DFT results

r2SCAN+U predicts that NaLiNi(PO4)F (space group P21/c) has an energy above hull of 0.0 meV/atom and a density of 3.54 g/cm³.
r²SCAN gives La2PtAg (space group P21/m) an electrons per atom (filled shells, Ag 4d) of 9.7 and a band centre from the Fermi level (filled shells, Ag 4d) of -5.28 eV.
r2SCAN+rVV10 shifted to the HSE06 gap gives RbCdPuS3 (space group P21/m) a refractive index at long wavelengths of 2.15, an electronic permittivity of 4.62, a refractive index at 589 nm of 2.30, a birefringence at long wavelengths of 0.210, a birefringence at 589 nm of 0.335 and an onset of direct absorption at 1 per μm of 2.28 eV.
r²SCAN predicts that Y2AuSn (space group P21/m) has a reflectance (450 nm) of 39 %, a reflectance (550 nm) of 47 %, a reflectance (633 nm) of 52 % and a reflectance (650 nm) of 52 %.